monoclinic HfO₂(1̄11) with hydroxyl coverages of 2.3 OH/nm² (terminal) and 2.3 OH/nm² (bridging), reaction O-H* + O-Zr(NMe2)3* → (O)2Zr(NMe2)2* + HNMe2 (later ligand exchange; following O-H* + Zr(NMe2)4 → O-Zr(NMe2)3* + HNMe2; the grafted Zr is bonded to two O of the surface), 1.31 nm² supercell; r2SCAN+rVV10 (remark: this method missed its lab check on barriers; other bonds change too; the path ends above the lowest product, and the step's own rise may be far lower); max(Ej − Ei) over all states i and later states j of the reaction path, including the desorbed state: 2.00 eV